Calculated properties

formula & symmetry & theory & calculated minimum direct band gap [eV] \\
\hline
Zn4Mg2Se4TeS & Cm & DFT (r2SCAN) & 1.382 \\